Crystal	Space group	Method	Computed band gap [eV]
monoclinic Bi1 F6 O1 Ta1	P21, no. 4	DFT-HSE06	6.0